{"formula": "monoclinic HfO2", "sg": "P21/c", "case": "Ti on Hf's site next to interstitial Li, charge +1", "xc": "DFT (r2SCAN)", "remark": "such values missed their lab check", "O 1s binding energy shift relative to defect-free bulk in the initial-state approximation (single atom 1.6 Å from the defect centre) [eV]": 0.58, "initial-state O 1s BE shift vs. pristine bulk (one atom at 1.7 Å from the defect center, lower-valued of 2 distinct environments there) [eV]": 0.20, "initial-state O 1s core-level binding energy shift relative to the pristine crystal for an atom 1.7 Å from the defect center (higher value of 2 inequivalent site types at that distance) [eV]": 0.46, "O 1s binding energy shift relative to defect-free bulk in the initial-state approximation (single atom 2.4 Å from the defect centre) [eV]": -0.09, "initial-state O 1s core-level binding energy shift relative to pristine bulk for an atom 2.8 Å from the defect center (3rd highest value among 3 inequivalent site types at that distance) [eV]": 0.30, "initial-state O 1s core-level binding energy shift relative to the pristine crystal for an atom 2.8 Å from the defect center (2nd highest value among 3 inequivalent site types at that distance) [eV]": 0.38}
{"formula": "cubic Y₂O₃", "case": "(Ca_Y + Zr_Y) complex, net charge 0, on 6-fold Y (Y–O distance 2.28 Å) and 6-fold Y (Y–O distances 2.25 to 2.33 Å) sites", "xc": "DFT (r2SCAN)", "remark": "such values missed their lab check", "initial-state O 1s BE shift vs. pristine bulk (one atom at 1.4 Å from the defect center, lower-valued of 2 distinct environments there) [eV]": 0.07, "initial-state O 1s core-level binding energy shift relative to the pristine crystal for an atom 1.4 Å from the defect center (higher value of 2 inequivalent site types at that distance) [eV]": 0.23, "O 1s binding energy shift relative to defect-free bulk in the initial-state approximation (single atom 2.8 Å from the defect centre) [eV]": -0.29, "initial-state O 1s BE shift vs. pristine bulk (one atom at 2.9 Å from the defect center, lower-valued of 2 distinct environments there) [eV]": 0.24, "initial-state O 1s core-level binding energy shift relative to the pristine crystal for an atom 2.9 Å from the defect center (higher value of 2 inequivalent site types at that distance) [eV]": 0.35, "O 1s binding energy shift relative to defect-free bulk in the initial-state approximation (single atom 3.1 Å from the defect centre) [eV]": -0.30}
{"formula": "A-La₂O₃", "case": "(Ge_La + V_O) complex, charge state -1, at the O site coordinated by 4 La at 2.37–2.45 Å", "xc": "DFT (r2SCAN)", "remark": "such values missed their lab check", "O 1s binding energy shift relative to defect-free bulk in the initial-state approximation (single atom 2.5 Å from the defect centre) [eV]": 0.54, "O 1s binding energy shift relative to defect-free bulk in the initial-state approximation (single atom 2.8 Å from the defect centre) [eV]": 0.40, "O 1s binding energy shift relative to defect-free bulk in the initial-state approximation (single atom 3.1 Å from the defect centre) [eV]": -0.34, "initial-state O 1s core-level binding-energy shift relative to the perfect crystal, averaged over 2 atoms 3.4 Å from the defect center [eV]": 0.03, "initial-state O 1s BE shift vs. pristine bulk (one atom at 3.5 Å from the defect center, lower-valued of 2 distinct environments there) [eV]": -0.47, "initial-state O 1s core-level binding energy shift relative to the pristine crystal for an atom 3.5 Å from the defect center (higher value of 2 inequivalent site types at that distance) [eV]": -0.38}
{"formula": "baddeleyite (ZrO₂)", "case": "Rh_Zr, in the q = -3 charge state", "xc": "DFT (r2SCAN)", "remark": "such values missed their lab check", "initial-state O 1s core-level binding-energy shift relative to the perfect crystal, averaged over 2 atoms 2.0 Å from the defect center [eV]": -0.43, "initial-state O 1s BE shift vs. pristine bulk (one atom at 2.1 Å from the defect center, lower-valued of 2 distinct environments there) [eV]": -0.51, "initial-state O 1s core-level binding energy shift relative to the pristine crystal for an atom 2.1 Å from the defect center (higher value of 2 inequivalent site types at that distance) [eV]": -0.30, "initial-state O 1s core-level binding energy shift relative to the pristine crystal, averaged over 2 atoms at 3.1 Å from the defect center (lower value of 2 inequivalent site types at that distance) [eV]": -0.95, "initial-state O 1s core-level binding energy shift relative to the pristine crystal for an atom 3.1 Å from the defect center (higher value of 2 inequivalent site types at that distance) [eV]": -0.50, "initial-state O 1s BE shift vs. pristine bulk (one atom at 3.2 Å from the defect center, lower-valued of 2 distinct environments there) [eV]": -1.16}
{"formula": "alpha-Al2O3", "sg": "R-3c", "case": "Ga on Al's site next to Ge on Al's site, charge +1", "xc": "DFT (r2SCAN)", "remark": "such values missed their lab check", "initial-state O 1s core-level binding-energy shift relative to the perfect crystal, averaged over 3 atoms 1.5 Å from the defect center [eV]": 1.01, "initial-state O 1s core-level binding-energy shift relative to the perfect crystal, averaged over 3 atoms 2.7 Å from the defect center [eV]": 0.69, "initial-state O 1s core-level binding-energy shift relative to the perfect crystal, averaged over 3 atoms 2.8 Å from the defect center [eV]": 1.12}
{"formula": "monoclinic Ga₂O₃", "case": "(Cl_O + Zn_Ga) complex, q = 0, sites: O (3 Ga at 1.84–1.94 Å) and Ga (4 O at 1.84–1.87 Å)", "xc": "DFT (r2SCAN)", "remark": "such values missed their lab check", "initial-state O 1s core-level binding-energy shift relative to the perfect crystal, averaged over 3 atoms 3.9 Å from the defect center (2nd highest value among 3 site types at that distance) [eV]": 0.06, "initial-state ΔE_B(O 1s), defective minus perfect crystal, for a single atom 3.9 Å from the defect centre (highest signed value of 3 site types there) [eV]": 0.10}
{"formula": "ordered Hf₀.₅Zr₀.₅O₂", "sg": "#7", "case": "(La_Zr + Ti_Hf) complex, polar orthorhombic phase, alternating Hf/Zr (001) layers, charge state -1", "xc": "DFT (r2SCAN)", "remark": "such values missed their lab check", "O 1s binding energy shift relative to defect-free bulk in the initial-state approximation (single atom 0.9 Å from the defect centre) [eV]": -0.12, "O 1s binding energy shift relative to defect-free bulk in the initial-state approximation (single atom 2.1 Å from the defect centre) [eV]": 0.23, "O 1s binding energy shift relative to defect-free bulk in the initial-state approximation (single atom 2.2 Å from the defect centre) [eV]": -0.35, "O 1s binding energy shift relative to defect-free bulk in the initial-state approximation (single atom 2.6 Å from the defect centre) [eV]": -0.22, "O 1s binding energy shift relative to defect-free bulk in the initial-state approximation (single atom 2.7 Å from the defect centre) [eV]": -0.11, "O 1s binding energy shift relative to defect-free bulk in the initial-state approximation (single atom 2.9 Å from the defect centre) [eV]": -0.25}